First-principles data

Ga6P3SbAs2 (Cm, #8)
functional: DFT-HSE06
calculated minimum direct energy gap: 0.988 eV